[RPBE//rev-vdW-DF2] the reaction Ir(EtCp)(cod)* → Ir(cyclo[C(CHCH3)CHCHCHCH])(cod)* + H* on Ir(111) precovered with 5.0 O per nm², 1.61 nm² cell, cod: 1,5-cyclooctadiene (remark: any barrier to entering the layer is left out): Ea,app (from the gas-phase reactant) = 1.52 eV
[RPBE//rev-vdW-DF2] reaction Mo(CH2CHCH2)Cp(CO)2* → Mo(CH2CHCH2)Cp(CO)* + CO* on Mo(110) precovered with 4.6 H per nm², A = 1.75 nm²: Ea,app (from the gas-phase reactant) = -1.90 eV, ΔETS relative to the clean surface (gas-phase reference for both) = 0.03 eV
[RPBE//rev-vdW-DF2] SiCl3N(CH3)2(ads) → N(CH3)2(ads) + SiCl3(ads) on Mo5Si3(110) with Si termination (remark: only an estimate, as no saddle converged; further bonds break past the saddle): Ea,app (from the gas-phase reactant) = 1.37 eV
[RPBE//rev-vdW-DF2] surface reaction HCN_ads → CN_ads + H_ads on HfN(100), Hf/N termination: Ea,app (from the gas-phase reactant) = -0.43 eV
[rev-vdW-DF2] surface reaction SiH2Cl2(ads) → SiH2Cl(ads) + Cl(ads) on CoSi(100) (Co/Si termination, Co precoverage 20.5 nm⁻²), A = 1.17 nm² (remark: this method missed its lab check on clean surfaces' barriers; the saddle is mainly another motion than the bond's breaking; further bonds break past the saddle): Ea,app (from the gas-phase reactant) = -0.59 eV
[optB88-vdW//rev-vdW-DF2] reaction Si3H8* → SiH3SiH2* + SiH3* on Si-terminated tetragonal MoSi2(112) precovered with 16.9 Si per nm², A = 1.24 nm² (remark: the same calculation in rev-vdW-DF2 missed its lab check on clean surfaces' barriers; the layer has a lower arrangement that the search missed; the surface itself rearranges; counts from the reactant's rearranged layer): Ea,app (from the gas-phase reactant) = 0.12 eV, ΔETS relative to the clean surface (gas-phase reference for both) = 0.13 eV
[RPBE//rev-vdW-DF2] SiCl3OH(ads) → SiCl3(ads) + OH(ads) on Mo3Si(110) with Si termination (remark: the barrier may be too low, as DFT didn't follow the whole path; DFT didn't follow the whole path): Ea,app (from the gas-phase reactant) = 0.86 eV
[r²SCAN+rVV10//rev-vdW-DF2] the reaction AlH3(N(CH3)3)* → AlH3* + N(CH3)3* on Al-terminated θ-CuAl2(001) precovered with 21.9 Cu per nm², 1.46 nm² cell (remark: the same calculation in rev-vdW-DF2 missed its lab check on clean surfaces' barriers; the layer has a lower arrangement that the search missed; the barrier may be far too high, as the path may not begin at the reactant's lowest pose; the surface itself rearranges; counts from the reactant's rearranged layer; the top may be too high, as its layer is in a higher form than the reactant's; the layer is metastable): Ea,app (from the gas-phase reactant) = -2.28 eV, ΔETS relative to the clean surface (gas-phase reference for both) = -1.25 eV
[optB88-vdW//rev-vdW-DF2] reaction Ru(EtCp)2* → Ru(cyclo[C(CHCH3)CHCHCHCH])(EtCp)* + H* on Ru(0001) precovered with 10.1 H per nm², A = 1.59 nm² (remark: the same calculation in rev-vdW-DF2 missed its lab check on clean surfaces' barriers; the search may have missed a lower arrangement of the layer; any barrier to entering the layer is left out): Ea,app (from the gas-phase reactant) = -0.66 eV
[r²SCAN+rVV10//rev-vdW-DF2] the reaction Rh(cod)(Cp)* → Rh(cyclo[CCHCHCHCH])(cod)* + H* on Rh(111) precovered with 5.1 O per nm², 1.57 nm² cell, cod: 1,5-cyclooctadiene (remark: the same calculation in rev-vdW-DF2 missed its lab check on clean surfaces' barriers; the barrier may be too high, as the path starts above the reactants' lowest state; any barrier to entering the layer is left out; the slab's lower magnetic state isn't used): Ea,app (from the gas-phase reactant) = -1.27 eV
[r²SCAN+rVV10//rev-vdW-DF2] SiCl3OC(CH3)(CHC(CH3)(O))(a) → SiCl2OC(CH3)(CHC(CH3)(O))(a) + Cl(a) on NiSi (111) with Ni/Si termination (remark: the same calculation in rev-vdW-DF2 missed its lab check; the saddle is mainly another motion than the bond's breaking): Ea,app (from the gas-phase reactant) = -1.46 eV
[RPBE//rev-vdW-DF2] SiCl3I(a) → SiCl2I(a) + Cl(a) on the Si-terminated (10-12) face of NbSi2 (remark: further bonds break past the saddle): Ea,app (from the gas-phase reactant) = 0.94 eV
[r²SCAN+rVV10//rev-vdW-DF2] reaction Ni(iPr-amd)2* → Ni(CH3CH(CH2)NC(CH3)NCH(CH3)CH3)(iPr-amd)* + H* on Al/Ni-terminated NiAl(110) precovered with 21.9 Ni per nm², 1.64 nm² cell, iPr-amd: N,N'-diisopropylacetamidinate (remark: the same calculation in rev-vdW-DF2 missed its lab check on clean surfaces' barriers; the barrier may be far too high, as the path may not begin at the reactant's lowest pose; may include the slab's own magnetism): Ea,app (from the gas-phase reactant) = -3.16 eV
[RPBE//rev-vdW-DF2] reaction Ir(acac)(CO)2* → Ir(acac)(CO)* + CO* on Si-terminated IrSi(011) (axes b < a < c) precovered with 6.4 Cl per nm², 1.57 nm² cell, acac: acetylacetonate (remark: the surface itself rearranges; the layer rearranges into a higher form than its reference, and a lower one may exist): Ea,app (from the gas-phase reactant) = 2.11 eV, ΔETS relative to the clean surface (gas-phase reference for both) = 2.69 eV
[optB88-vdW//rev-vdW-DF2] the reaction AlH3(N(CH3)3)* → AlH3* + N(CH3)3* on Al-terminated RuAl(100) precovered with 14.9 Al per nm², 1.07 nm² cell (remark: the same calculation in rev-vdW-DF2 missed its lab check on clean surfaces' barriers; the barrier may be far too high, as the path may not begin at the reactant's lowest pose; the layer is metastable; only an estimate, as no saddle converged): Ea,app (from the gas-phase reactant) = -0.51 eV, ΔETS relative to the clean surface (gas-phase reference for both) = 0.82 eV
[RPBE//rev-vdW-DF2] the reaction cyclo[C(CH2CH3)(SiI3)CHCHCHCH]* → cyclo[C(CH2CH3)(SiI2)CHCHCHCH]* + I* on Si-terminated CoSi2(111): Ea,app (from the gas-phase reactant) = 1.04 eV